First-principles data

1. SiO2 glass of ordinary density modelled by the bond-switching method, one CH4 molecule, at one cell's bottleneck, in a ring of 7 Si and 7 O atoms, centred 2.22 Å from the nearest atom of the undisturbed glass, closest contact H to O 2.11 Å: rev-vdW-DF2 on r2SCAN+rVV10 geometries (remark: not checked against measurements; the glass is a bond-switching model) overall permeation barrier along the optimal minimum-energy path (MEP) through the glass, referenced to the isolated gas species 1.85 eV, diffusion activation energy ED (maximum along the most favourable pathway through the glass, measured from the most stable site) 2.17 eV